Calculated properties

When a C atom (in C11H19O2; bonded to 3 H and C; one of 6 alike) of reacted 2,2,6,6-tetramethyl-3,5-heptanedione (enol) (split into C11H19O2 (on Hf) and H (on O)) on surface-hydroxylated m-HfO2(-111) (2.3 OH_t and 2.3 OH_br per nm²) (areal coverage of 0.57 per square nanometer) is calculated with PBEsol ΔSCF on r²SCAN+rVV10 geometries (remark: its lab check passed, but had no case like this; other products may be lower), the C 1s BE (vs. E_vac of the adsorbate-free surface, one-point calibration to experiment) is 289.89 eV. We ran HSE06 ΔSCF on r²SCAN+rVV10 geometries on a C atom (in CHO2Ru; bonded to H and 2 O) of the adsorbed product of the step O-Ru(C5H5)* + HCOOH → O-Ru(O2CH)* + CpH (earlier: RuCp2 binds at O-H and loses Cp as CpH) on low-cristobalite SiO2 (101) facet terminated by single silanols at 4.9/nm² (areal coverage of 0.61 per square nanometer) (remark: its lab check passed, but had no case like this; the product may have lower forms; less sure, as electrons probably drifted into a level that the hole pulls down) and found that its C 1s BE (vs. E_vac of the adsorbate-free surface, one-point calibration to experiment) is 294.29 eV. When a C atom (in C2H3O; bonded to O and C, and to O of the surface) of reacted acetic acid (split into C2H3O (on O and Pt) and OH (on Pt)) on Pt(111), with a quarter layer of O in fcc hollows (2×2) (coverage 0.94 per nm²) is calculated with RPBE ΔSCF on r²SCAN+rVV10 geometries (remark: other products may be lower), the BE(C 1s) relative to the Fermi edge with single-line experimental calibration is 286.82 eV. We ran PBEsol ΔSCF on r²SCAN+rVV10 geometries on a C atom (bonded to O and 2 C) of intact adsorbed acetylacetone (enol) on La2O3(0001) (hexagonal, hydroxylated, 10.0 OH/nm²) (areal coverage of 0.83 per square nanometer) (remark: its lab check passed, but had no case like this; one of several forms of this termination; the surface is metastable, as it has a lower form; at best metastable, as a reacted form is lower; a bond of the surface opens; a little less sure, as it converged slowly) and found that its C 1s BE (vs. E_vac of the adsorbate-free surface, one-point calibration to experiment) is 289.96 eV.